Calculated properties

We ran r²SCAN+rVV10 on an extra oxygen atom in an interstitial position near the boundary between HfO2 (amorphous) and MoS2 (monolayer) (0.1 Å into the monolayer MoS2 from interface 1, bonded to 1 S at charge 0, bonded to 1 H + 1 Hf at charge -2, Fermi level at the VBM of monolayer MoS2, against O2 molecules) (remark: one site in one model; not checked against measurements) and found that its formation energy of the defect with charge q = 0 is -0.93 eV and its formation energy of the defect with charge q = -1 is 0.78 eV.
When SiCl adsorbed on the Si-terminated Mo3Si(110) surface precovered with 14.8 Si atoms/nm² (1.35 nm² cell) is calculated with RPBE//rev-vdW-DF2 (remark: the same calculation in rev-vdW-DF2 missed its lab check on clean surfaces; the layer has a lower arrangement that the search missed), the E_f [SiH4(g)/HCl(g)/H2(g) reference] is -0.40 eV.
When oxygen interstitial (O_i) in amorphous InGaZnO4 (at a site where it rests at charge 0 as a peroxide ion, with O bonded to Ga at 1.87 Å, Zn at 2.24 Å, and O bonded to Zn at 2.02 Å, Zn at 2.17 Å, In at 2.31 Å, Fermi level at the conduction band minimum, against ½O2) is calculated with HSE06 (relaxed in HSE06) (remark: a learned potential made the glass; not checked against measurements, and a related check on crystals missed; one site in one model), the formation energy at charge -1 is 0.35 eV and the formation energy at charge -2 is -1.01 eV.
When atomic H adsorbed on Si-terminated MnP-type RhSi(011) (axes b < a < c) precovered with 12.6 Si per nm² (1.58 nm² cell) is calculated with RPBE//rev-vdW-DF2 (remark: the same calculation in rev-vdW-DF2 missed its lab check on clean surfaces; the search may have missed a lower arrangement of the layer), the formation energy E_f with respect to gaseous H2 is -0.29 eV and the adsorption energy difference from the bare surface (positive if weaker) is -0.07 eV.
We ran r²SCAN+rVV10//rev-vdW-DF2 on RhCl(CO) on O/Rh(211) at an O precoverage of 15.0 atoms/nm² (1.07 nm² cell) (remark: the same calculation in rev-vdW-DF2 missed its lab check on clean surfaces; the surface itself rearranges; the layer rearranges into a higher form than its reference, and a lower one may exist; the search may have missed a lower arrangement of the layer; the slab's lower magnetic state isn't used) and found that its E_form (ref. Rh(s), CH4(g), H2O(g), HCl(g), H2(g)) is 1.42 eV.
We ran rev-vdW-DF2 on adsorbed CCCH2CH2CH(C)O on Ir(100) (remark: this method missed its lab check) and found that its E_f [CH4(g)/H2O(g)/H2(g) reference] is 5.38 eV.
We ran RPBE//rev-vdW-DF2 on atomic Ta adsorbed on Al-terminated Al3Ta(110) precovered with 2.9 I per nm² (1.4 nm² cell) (remark: the same calculation in rev-vdW-DF2 missed its lab check on clean surfaces; an adsorbed state may be short-lived) and found that its formation energy, Ta(s) reference is 0.76 eV and its adsorption energy difference from the bare surface (positive if weaker) is -1.27 eV.
We ran RPBE//rev-vdW-DF2 on HCOO on Ru(10-15) with 1.2 chd nm⁻² preadsorbed (1.69 nm² cell, chd: 1,3-cyclohexadiene) (remark: the same calculation in rev-vdW-DF2 missed its lab check on clean surfaces) and found that its E_f [H2O(g)/CH4(g)/H2(g) reference] is 0.99 eV.